Simulation summary

TaSi3C2Ge2 (Cm), Sb_Si (site 1 of 3), sublattice concentration 1/9 by LDA => electronic density of states near the Fermi level (within about 0.4 eV) 0.212 states/eV per atom